Calculated properties

Within r²SCAN+rVV10, a single In adatom on bare GaN(10-10) is found to have a d$_{min}$(adatom–N) at the saddle point of the lowest-energy hopping path of 2.54 Å, a saddle-point height over the outermost atom of the clean surface, lowest-energy hopping path of 2.04 Å, a q$_{Bader}$ at the saddle point of the easiest hop of 0.45 e and an abs(μ$_{spin}$) on the adatom (Hirshfeld, easiest-hop saddle) of 0.27 Bohr magnetons. Within ωB97M-V//ωB97X-D3(BJ), the gas-phase dissociation Ga(NH2)(NHtBu)2⁻ → Ga(NH2)(NHtBu) + NHtBu⁻ (remark: not checked against measurements; the ion is at best metastable) is found to have an E$_{diss}$ at 0 K of 2.73 eV. The band of the antisymmetric C-H stretch of CH3 bonded to N (the lower in wavenumber of 2 such; 5 modes per cell) at the reacting site after the step Si-H* + Hf(NEtMe)4 → Si-Hf(NEtMe)3* + HNEtMe on Si$_{0.5}$Ge$_{0.5}$(100)-(2×1) at 1 ML H coverage (one H on each dimer atom) (1.2 nm² cell) was studied in rev-vdW-DF2 (remark: one random arrangement of the alloy; the product may have lower forms), where its average bond length for the stretching mode equals 1.109 Å. Ir substituting for one Mo atom at a depth of 4.6 Å in Mo(100) was studied in r²SCAN+rVV10 on rescaled rev-vdW-DF2 geometries (remark: the same calculation in rev-vdW-DF2 missed its lab check on pure metals), where its E$_f$(Ir_Mo) with respect to solid Ir and Mo equals 0.04 eV. The removal of one surface atom as SiBr(g) on 4H-SiC(0001), with one H on each top Si atom, after replacing 3.1 H per nm² by Br (0.98 nm² cell) was studied in r²SCAN+rVV10 (remark: not checked against measurements; an upper bound; on the hexagonally stacked one of this polytype's two terraces), where its ΔE$_{removal}$ at the most favorable site found, with any ligands drawn from the surface equals 9.43 eV. Within r²SCAN molecular dynamics, the recoil ejection of Hf from the surface of S-substituted reconstructed clean monoclinic HfO$_2$(001), with 11.4 S per nm² on O sites (kick along the outward normal to the Hf atom, which has 2 Hf-O and 5 Hf-S bonds to the surface and lies 1.36 Å below the highest atom, 1.06 nm² cell at 0 K, one trajectory after a recoil of 21.3 eV, the departing fragment being the kicked atoms with any ligands that hung on them, less any that have broken away) is found to have a restoring force on the departing fragment at 89.97 fs of 5.24 eV/Å, a restoring force on the departing fragment at 108.99 fs of 2.43 eV/Å, a restoring force on the departing fragment at 129.56 fs of 5.64 eV/Å, a restoring force on the departing fragment at 161.64 fs of 6.99 eV/Å, a restoring force on the departing fragment at 260.75 fs of 0.45 eV/Å and a restoring force on the departing fragment at 319.02 fs of -2.66 eV/Å. A Zn atom (neighbours O at 1.92, 1.95, 1.98 and 2.09 Å; nearest metal Ga at 3.07 Å; 2.68 Å from the defect) at an O vacancy with one H 3.4 Å away (charge 0; as H on metal; the missing O was bonded to 1 In, 2 Ga and 1 Zn; the metals nearest to the vacant site are In at 1.8 Å, Zn at 2.0 Å, Ga at 2.5 Å, Ga at 3.2 Å and Ga at 3.3 Å) in amorphous indium gallium zinc oxide with an atomic ratio of In:Ga:Zn = 1:2:1 was studied in DFT-r2SCAN (remark: a learned potential made the glass; this form is never the stable one in HSE06), where its s-like net spin within the atom's PAW radius equals 0.004 electrons, its p spin population ρ$_p$ inside the atom's PAW sphere equals 0.004 electrons and its local d spin magnetization in the PAW sphere equals 0.004 electrons. The band of the bend of CH bonded to two C and Ir (mixed with the C-C stretch of CH bonded to two C and Ir; scissor of CH2 bonded to two C; the highest in wavenumber of 8 such; one mode per cell) at the reacting site after the step O-H* + Ir(EtCp)(cod) → O-Ir(cod)* + EtCpH (cod = 1,5-cyclooctadiene) on α-cristobalite SiO$_2$(101) with a single-silanol density of 4.9 nm⁻² (1.6 nm² cell) was studied in r²SCAN+rVV10 (remark: the product may have lower forms), where its contribution of the assigned motion to the band equals 34 %. Within CCSD(T)//ωB97X-D3(BJ), the gas-phase dissociative ionization e⁻ + BCl2(NHtBu) → BCl(NHtBu)⁺ + Cl + 2 e⁻ (remark: not checked against measurements) is found to have a thermochemical reaction threshold ΔE(0 K) of 11.38 eV. Within HISS, an interstitial O2 molecule in amorphous InGaZnO4 of low density (4.75 g/cm³) (remark: a learned potential made the glass; not checked against measurements, and a related check on crystals missed) is found to have a std. dev. of the (0/-2) CTL over sites bordering voids of 0.17 eV, a std. dev. of the (0/-1) CTL over sites bordering voids of 0.27 eV and a std. dev. of the (-1/-2) CTL over sites bordering voids of 0.16 eV. Within DFT-r2SCAN, an O atom (bonded to 2 In and 2 Zn; 3.55 Å from the defect) at an O vacancy with one H 2.1 Å away (charge -1; as H on metal; the missing O was bonded to 3 In and 1 Zn; the metals nearest to the vacant site are Zn at 1.7 Å, In at 1.7 Å, In at 2.1 Å, In at 2.6 Å and Zn at 3.6 Å) in amorphous indium gallium zinc oxide with an atomic ratio of In:Ga:Zn = 2:1:2 (remark: such values missed their lab check; a learned potential made the glass; it may ionize in a larger cell; metals trap two of the electrons, and in HSE06 such forms are almost never as stable as charge +1) is found to have an oxygen-17 quadrupolar coupling C_Q of 1.45 MHz and a η (EFG) of 0.58. Within DFT-PBEsol, substitutional Re on the Rh site at the 1/2⟨110⟩ edge dislocation in Rh (Fm$\bar{3}$m) (Burgers vector 1/2⟨110⟩, line along ⟨112⟩, glide plane (111), one defect per 9.3 Å of line) is found to have a shortest interatomic distance to Re in the bulk crystal of 2.65 Å and a Löwdin partial charge of Re in bulk material of 0.27 e. Within PBE0-D3(BJ) on r²SCAN+rVV10 geometries, the reaction W-O + HCl → W-Cl + H-O of one molecule with one W-O bond in amorphous WO3 (at one 1.93 Å bond picked as typical, with the attacked W bonded to 6 O, and the leaving O to 2 W at an angle of 109° to the bond) (remark: a learned potential made the glass; its cells are open ones, with large voids) is found to have a calculated E$_g$(Γ) before the molecule arrives of 4.51 eV and a calculated Γ-point band gap of the supercell in the pre-reaction complex of 4.02 eV. A substitutional molybdenum impurity at the titanium site in rutile TiO$_2$ (P4$_2$/mnm) (net spin 2 μB at charge 0 and 3 μB at charge -1, in a metastable form at charge 0) was studied in DFT-HSE06 (remark: the carrier changes its orbital on the way; depends on the cell's size; the host also self-traps holes; such barriers missed their lab check, and real ones can be far lower), where its E$_b$ (Marcus), hole capture, q = -1 equals 1.49 eV. Within PBEsol ΔSCF on r²SCAN+rVV10 geometries, a surface Cl atom (bonded to Si of the adsorbate; 3.0 Å above the adsorbate-free surface's top heavy atom) beside reacted Si2H6 (split into SiH3 (on Si) and ClH3Si (with Cl from the slab, with no bond to the surface)) on (111) face of silicon whose topmost atoms each carry a single chlorine atom (coverage 0.87 per nm²) (remark: its lab check passed, but had no case like this; other products may be lower) is found to have a Cl 2p3/2 binding energy (referenced to the vacuum level of the adsorbate-free surface, calibrated to one measured line) of 205.20 eV. An In atom (bonded to 5 O; 3.90 Å from the defect) at interstitial H (charge +1; as a hydroxyl; nearest metals In at 2.4 Å, In at 2.4 Å, In at 2.5 Å, In at 2.7 Å and In at 3.5 Å) in amorphous In$_2$O$_3$ (a-In$_2$O$_3$) was studied in DFT-r2SCAN (remark: not checked against measurements; a learned potential made the glass; the structure isn't a minimum in HSE06; without the cell's charged background, about 0.2 eV higher per unit of positive charge; with the core hole its sign may differ), where its initial-state contribution to the In 1s binding energy shift from the average over In atoms in the defect-free film equals 0.15 eV and its initial-state In 1s core-level binding energy shift relative to the same atom in the defect-free structure equals -0.04 eV. An O atom (bonded to 2 Si at 1.64 to 1.66 Å with an angle of 161°; 2.6 Å from the defect's centre; 2.9 Å into the amorphous SiO2 from the interface) at an O vacancy (charge 0; 2.2 Å into the amorphous SiO2 from the interface) in a stack of SiO$_2$ on Si$_{0.5}$Ge$_{0.5}$(001) biaxially strained to the Si lattice constant was studied in HSE06 ΔSCF (remark: atoms' shifts narrowly missed their lab check; one small model of the interface; the alloy is an ordered stand-in), where its ΔE$_B$(O 1s) referenced to the average line position inside the a-SiO$_2$ layer without the defect equals -0.22 eV. The ligand transfer F* + BCl3 → Cl* + BFCl2, which hands Cl to a top Hf atom (originally bonded to 6 F; already with 2 Cl in place of as many F) on HfF4(100) (1.52 nm² cell) was studied in rev-vdW-DF2//r²SCAN+rVV10 (remark: not checked against measurements; other bonds change too), where its net reaction energy including product desorption, relative to the separated reactants equals 0.33 eV, its reaction energy to the adsorbed products, referenced to the separated reactants, excluding desorption equals -0.16 eV and its energy to desorb the gaseous product equals 0.49 eV. Within transition-state theory on rev-vdW-DF2//r²SCAN+rVV10, the reaction H2S(g) → SH* + H* (dissociative adsorption) at neighbouring atoms of two dimers in one row (bare Ge and bare Ge) on adsorbate-free Ge(001)-(2×1) (2.56 nm² cell) (remark: r2SCAN+rVV10 missed its lab check on barriers) is found to have a log10(rate/s⁻¹) per free site from the gas at 1 Torr, 500 °C of 4.6, a log10 of the rate coefficient in s⁻¹ for crossing the barrier out of the adsorbed state at 300 °C of 10.5, a log10 of the rate coefficient in s⁻¹ for crossing the barrier out of the adsorbed state at 400 °C of 10.7 and a log10 of the rate coefficient in s⁻¹ for crossing the barrier out of the adsorbed state at 500 °C of 10.9. Within r²SCAN+rVV10, the band of the O-H stretch of hydrogen-bonded OH bonded to two Al (mixed with the O-H stretch of weakly hydrogen-bonded OH bonded to two Al; one mode per cell) at the reacting site after the step O-H* + SiH2Cl2 → O-SiH2Cl* + HCl on hydroxylated α-Al$_2$O$_3$(0001) slab bearing 15.3 bridging OH per square nanometer of surface (1.4 nm² cell) (remark: not checked against measurements; the product may have lower forms) is found to have an IR intensity per cell with the field normal to the surface of 0.2 km/mol. gaseous Hf(NMe2)3(OSiH3) (name: tris(dimethylamido)(siloxo)hafnium) was studied in binary-encounter-Bethe (BEB) theory on Hartree-Fock orbitals with an ωB97M-V threshold (remark: not checked against measurements), where its electron collisional ionisation rate coefficient in a Maxwellian plasma with kT_e = 2 eV equals 1.2e-15 m³/s, its electron collisional ionisation rate coefficient in a Maxwellian plasma with kT_e = 3 eV equals 7.5e-15 m³/s, its electron collisional ionisation rate coefficient in a Maxwellian plasma with kT_e = 5 eV equals 4.4e-14 m³/s and its electron collisional ionisation rate coefficient in a Maxwellian plasma with kT_e = 10 eV equals 2.2e-13 m³/s. Within DFT-r2SCAN, the V_SiH_4 complex near the SiO$_2$/Si$_{0.75}$Ge$_{0.25}$(001) interface with the Si$_{0.75}$Ge$_{0.25}$ strained to Si (3.5 Å into the Si0.75Ge0.25 from interface 1) (remark: one site in one model; this method missed its lab check) is found to have an equilibrium Si-H bond length, charge state 0 of 1.470 Å, a harmonic Si-H stretching-mode wavenumber (q = 0) of 2292 cm-1, an anharmonic Si-H stretch vibration wavenumber, q = 0 of 2220 cm-1, a harmonic Si-D stretch wavenumber at charge state 0 of 1649 cm-1 and an anharmonic stretch wavenumber of the Si-D bond, charge 0 of 1612 cm-1. Within B2GP-PLYP-D3(BJ)//ωB97X-D3(BJ), the gas-phase ion-pair formation e⁻ + Hf(CF3)(NMe2)3 → Hf(CF3)(NMe2)2⁺ (rearranged) + NMe2⁻ + e⁻ (remark: not checked against measurements) is found to have a thermochemical reaction threshold ΔE(0 K) of 8.06 eV. Within TASK on r²SCAN geometries, Si-doped GaSb (F-43m, 2.7×10²⁰ cm⁻³, 1.56% of Sb sites substituted) (periodic array of neutral dopants, at the undoped r2SCAN+rVV10 lattice, no spin-orbit coupling) (remark: the same calculation in HSE06 missed its lab check) is found to have a rigid-band blue shift of the absorption edge of the undoped host at the same hole density of 0.322 eV, a rigid-band optical mass of the undoped host at the same hole density of 0.293 mₑ and an unscreened plasma energy of the undoped host in the rigid-band approximation at the same hole concentration of 1.14 eV. Within DFT-HSE06, a substitutional platinum impurity at the titanium site in antiferrodistortive SrTiO$_3$ (charge -1, spin 1/2, about C1 symmetry, nucleus: O with 1 Ti at 1.88 Å, 1 Pt at 2.01 Å and 3 Sr at 2.63 to 2.90 Å, 2.01 Å from the atom with the most spin, mean of 2 alike) (remark: some of the distortion may be the host's own) is found to have a p contribution to the site's PAW-sphere spin magnetisation of 0.007 electrons. ZrO$_2$ (Pca2$_1$) (polar orthorhombic structure, axes b < c < a, in tension along [100], other stresses relaxed) was studied in DFT-r2SCAN, where its Young's modulus E in the linear elastic regime equals 299 GPa. Within RPBE, the oxygen interstitial next to an aluminum-site vacancy in Pt$_2$Al$_3$ (P$\bar{3}$m1) (vacancy on the 1a Al site) (remark: not checked against measurements; a lower pair with a displaced host atom isn't counted; only metastable, as the same atoms are lower as a pair) is found to have a formation energy relative to the most stable O site in the extreme Pt-rich limit, where a native defect has zero formation energy of 0.87 eV, a formation energy relative to the most stable O site in the extreme Al-rich limit, where a native defect has zero formation energy of 4.24 eV and a ΔE$_f$ relative to the most stable O site (midpoint chemical potentials) of 2.29 eV. the reaction Ru(hfac)2(CO)2* → Ru(CF3C(O)CC(CF3)O)(hfac)(CO)2* + H* on Ru(0001) precovered with 15.7 Zn per nm² (1.59 nm² cell, hfac: hexafluoroacetylacetonate) was studied in optB88-vdW//rev-vdW-DF2 (remark: the same calculation in rev-vdW-DF2 missed its lab check on clean surfaces' barriers; the barrier may be too high, as the path starts above the reactants' lowest state), where its activation barrier relative to the adsorbed reactant equals 2.41 eV and its E$_a$,app (from the gas-phase reactant) equals 1.75 eV. Within ωB97M-V/SMD//B3LYP-D4, Ta-O bond breaking by acid hydrolysis (H$_3$O⁺, aqueous) in the TaO(OH)$_2$-OTaO(OH)$_2$ cluster model of Ta$_2$O$_5$ (2 further explicit waters, etchant at 1 mol/L, hydrolysis) (remark: this method missed its lab check; no saddle was found, so a constrained structure stands in for it; includes the metal's uptake of water; the metal may hold too few waters; forms with a further bridge, which can be much lower, were left out) is found to have a free energy change from the separate reactants to the Ta-O bond-breaking transition state at 25 °C of -31.6 kJ mol⁻¹. Within BEEF-vdW on rev-vdW-DF2 geometries, an ordered monolayer of the amine C12H27N (R-NH2 → RNH2*, R = dodecyl) on bare β-Ga2O3(010) (4.37 molecules per nm², 3 per cell) (remark: this kind of calculation missed its lab check; such changes were mostly too negative; includes a rearrangement of the surface) is found to have a work function change upon coating (vacuum level shift, no band bending) of -2.52 eV. Interstitial Pt in Al4Sb3As (P-43m) (an ordered alloy) was studied in DFT-HSE06 (remark: a lower state may be missing; spin-orbit coupling matters here, and is left out; less sure for a partly filled d or f shell; a charge may not be stable; this method missed its lab check), where its ε(+/0) − E$_v$ equals 0.09 eV and its E$_c$ − ε(+/0) equals 1.33 eV. a regular As-As bond with added 2 F near the interface of Al2O3 on As-terminated In0.5Ga0.5As(001) (1.2 Å into the In0.5Ga0.5As from interface 1, the upper As-terminated (001) face of In0.5Ga0.5As against Al2O3) was studied in DFT-r2SCAN (remark: one site in one model; the passivant doesn't stay bonded at the defect; the defect moves or rebonds away from this site; includes a wider rearrangement of the stack; not checked against measurements), where its passivation reaction energy relative to F$_2$ molecules, with the Fermi level at In$_{0.5}$Ga$_{0.5}$As midgap (negative if exothermic) equals -8.30 eV and its passivation reaction energy (negative if exothermic) from 2 HF, releasing H2 (Fermi level at mid-gap of In0.5Ga0.5As) equals -2.66 eV.